DFT results

Fr2NaLiTe2 (P-4m2) | PET-MAD-S 1.6 (machine-learned potential) | mixing enthalpy with respect to P4/nmm FrNaTe and P4/nmm FrLiTe 16.59 meV per atom